Within DFT (LDA), C15 TaCo2 (space group Fd-3m) is found to have a density of states within about 0.2 eV of the Fermi level of 1.542 states/eV per atom, a spin polarisation near the Fermi level of -11.79 % and a largest spin moment on one atom of 0.234 μB.

Cd3PAs (space group P-6m2) was studied in PW91, where its density of states within about 0.2 eV of the Fermi level equals 0.090 states/eV per atom.

Within revPBE, L12 TiNi3 (remark: doubtful) is found to have a density of states within about 0.2 eV of the Fermi level of 0.241 states/eV per atom.

Within DFT (LDA), TiGeSi (space group Fdd2) (+2.4% shear, axes [100] and [001]) is found to have a density of states within about 0.2 eV of the Fermi level of 0.355 states/eV per atom, an energy relative to the unstrained cell of 2.922 meV/atom and a shear stress of 2.735 GPa.

Within DFT-PBE, ScBN2 (space group C2/m) is found to have a density of states within about 0.2 eV of the Fermi level of 0.123 states/eV per atom.

ScTa (space group P-3m1) was studied in DFT (LDA), where its density of states within about 0.2 eV of the Fermi level equals 1.279 states/eV per atom and its mean Fermi velocity equals 2.150 10⁵ m/s.

Within AM05, PtRuGeSi (space group Pm) (on the lattice of PtNiGeSi) is found to have a density of states within about 0.2 eV of the Fermi level of 0.560 states/eV per atom.

D022 VAl3 (space group I4/mmm) was studied in rSCAN, where its density of states within about 0.2 eV of the Fermi level equals 0.158 states/eV per atom and its mean Fermi velocity equals 2.240 10⁵ m/s.